DFT results

Crystal; Symmetry; System; Method; Result
CdClHO; P6₃mc; uniaxial strain ε = -1.2% along [11-20]; PBE; "lowest optical phonon at the zone centre (negative if imaginary) 11.09 cm⁻¹; mean electronic relative permittivity 3.466; long-wavelength refractive index (mean over directions) 1.862"
B₁₂PbSi; P4/mmm; -; PET-MAD-S 1.6 (machine-learned potential); lowest optical phonon at the zone centre (negative if imaginary) -228.0 cm⁻¹